Calculations on TiSi(100) (space group Cmmm, No. 65) (d_slab = 7.3 Å) with WC yield a density of states N(E) averaged over approximately EF ± 0.2 eV of 0.710 states/eV per atom.
With GGA-PBEsol, we obtain for W₄Mo(0001) (space group R3̄m, No. 166) (d_slab = 13.7 Å) a density of states N(E) averaged over approximately EF ± 0.2 eV of 0.564 states/eV per atom.